monoclinic Li2Au3H6 [C2/m] / DFT (PBE) / mean distance from the H site to its first shell of neighbours 1.704 Å
monoclinic Li2AgH3 [C2/m] / DFT (PBE) / mean distance from the H site to its first shell of neighbours 2.053 Å